GGA-PBE gives a (11-20)-oriented N2NbTa surface (space group No. 187) (6.0 Å film) an avg. NN distance rNN of 2.072 Å, a film thickness measured between the outermost atomic centers of 4.399 Å and a minimum nearest-neighbour distance of 2.008 Å.
GGA-PBEsol gives a (010)-oriented HfO2 surface (space group No. 18) (5.1 Å film) a theoretical band gap of 2.18 eV. When bulk HfO2 (monoclinic, P21/c) is measured, the band gap is 5.8 eV.